crystal, space group, method, bulk modulus B0 [GPa]
UNi2Si2, I4/mmm, r2SCAN, 147
Br2 F2 Ge1, No. 15, r²SCAN+rVV10, 9